We ran G0W0@ωB97X-D3(BJ)//ωB97X-D3(BJ) on gaseous Ni(EtCp)F (name: (ethylcyclopentadienyl)fluoronickel) (remark: not checked against measurements) and found that its negative of the energy of occupied level 37 relative to vacuum, counted from the highest, degenerate levels grouped is 18.7 eV, its negative of the energy of occupied level 38 relative to vacuum, counted from the highest, degenerate levels grouped is 20.8 eV, its negative of the energy of occupied level 39 relative to vacuum, counted from the highest, degenerate levels grouped is 22.9 eV, its negative of the energy of occupied level 40 relative to vacuum, counted from the highest, degenerate levels grouped is 25.0 eV, its negative of the energy of occupied level 41 relative to vacuum, counted from the highest, degenerate levels grouped is 27.7 eV and its negative of the energy of occupied level 42 relative to vacuum, counted from the highest, degenerate levels grouped is 33.6 eV.
We ran G0W0@ωB97X-D3(BJ)//ωB97X-D3(BJ) on gaseous Cu(Me-amd)2 (name: bis(N,N'-dimethylacetamidinato)copper) (remark: not checked against measurements) and found that its negative of the energy of occupied level 37 relative to vacuum, counted from the highest, degenerate levels grouped is 22.6 eV, its negative of the energy of occupied level 38 relative to vacuum, counted from the highest, degenerate levels grouped is 23.5 eV, its negative of the energy of occupied level 39 relative to vacuum, counted from the highest, degenerate levels grouped is 26.0 eV and its negative of the energy of occupied level 40 relative to vacuum, counted from the highest, degenerate levels grouped is 28.6 eV.